Simulation summary

Formula; Theory; Remark; Thermochemical threshold E_th(0 K) [eV]
ion-pair production in the gas phase (e + SiF3Cl → SiF3⁺ + Cl⁻ + e); r2SCAN-D4//ωB97X-D3(BJ); not checked against measurements; 10.60
gas-phase dissociative ionization e⁻ + SnMe3(OiPr) → SnMe2(OiPr) + CH3⁺ + 2 e⁻; r2SCAN-D4//ωB97X-D3(BJ); not checked against measurements; 12.75
gas-phase dissociative ionization e⁻ + AlH2(vinyl) → AlH(vinyl)⁺ + H + 2 e⁻; CCSD(T)//ωB97X-D3(BJ); not checked against measurements; 10.29
gas-phase dissociative ionization e⁻ + SiCl2(NHMe2) → SiCl(NHMe2)⁺ + Cl + 2 e⁻; PBE0-D3(BJ)//ωB97X-D3(BJ); not checked against measurements; 10.41